Simulation summary

compound & space group & system & method & remark & result \\
\hline
TaSiC2 & R3m & (11-20) surface, 8.0 Å film & GGA-PBEsol & - & density of states N(E) averaged over approximately E$_{F}$ ± 0.2 eV 0.236 states/eV per atom \\
HfLa$_{4}$O$_{12}$Zr$_{2}$ & R$\bar{3}$ & - & r²SCAN & doubtful: it includes the strain energy of another functional's geometry & formation energy per atom -3.8 eV per atom \\
TiNb2N3 & Cmcm & (010) surface, 22.9 Å film & r²SCAN & - & density of states N(E) averaged over approximately E$_{F}$ ± 0.2 eV 0.400 states/eV per atom \\
In$_{2}$PSb & P3m1 & - & GGA-PBE & - & lowest Γ-point phonon frequency excluding acoustic modes (imaginary reported as negative) 36.93 cm-1 \\
WMo2 & Fmmm & - & EAM (force field) & - & volume 16 Å3/atom \\
IrS2 & Pnma & P substituting for S (site 4 of 4), 1 in 32 & GGA-PBEsol & doubtful: the moment doesn't fit the electron count, so bands are partly filled on this k-mesh & net μ$_{spin}$ per cell 0.504 Bohr magnetons; maximum spin magnetic moment on a single atom 0.095 Bohr magnetons \\
lutetium nitride & - & slab cut parallel to the (001) plane, about 10 Å thick, with La for the outermost Lu & GGA-PBE & - & work function Φ 1.8 eV \\
Cl$_{2}$CrO$_{2}$V & - & 2D form & GGA-PBE & - & calculated energy band gap 0.0 eV \\
AlN$_{5}$Sc$_{2}$Y$_{2}$ & Cm & - & GGA-PBE & - & calculated maximum gap around the Fermi energy 0.456 eV; calculated energy gap between occupied and unoccupied states 0.456 eV \\
(010)-oriented AlAs$_{3}$Ga$_{2}$ surface & Imm2 & 18.1 Å film & HSE06@PBE & - & ionisation energy 5.4 eV \\
(11$\bar{2}$0)-oriented O$_{2}$PbSn surface & R3m & 7.6 Å film & HSE06@PBE & - & CBM depth below vacuum 3.1 eV \\
(001)-oriented GeO$_{4}$Si surface & P2$_{1}$ & 7.0 Å film & vdW-DF-C09 & - & CBM depth below vacuum 4.9 eV \\
N$_{3}$NbTaV & P3 & neutral vanadium monovacancy, 36-atom cell, from the pure elements & GGA-PBEsol & - & ΔE$_{f}$ 4.6 eV \\
(100)-oriented ruthenium dioxide surface & P4$_{2}$/mnm & 8.9 Å film & r²SCAN & doubtful: it includes the strain energy of another functional's geometry & E$_{surf}$ 1.7 J/m² \\
CuNi & C2/m & - & GGA-PBEsol & - & net magnetic moment μ 0.1 μ_B/atom \\
CsCl-type ruthenium aluminide & - & - & AM05 & - & density of states N(E) averaged over approximately E$_{F}$ ± 0.2 eV 0.779 states/eV per atom; mean magnitude of the group velocity on the Fermi surface 5.651 10⁵ m/s \\